Ta2Mo2SeTe7 (Pm), biaxial ε∥ = +2.25%, (001) plane by LDA => DOS near EF (about ±0.4 eV) 0.488 states/eV per atom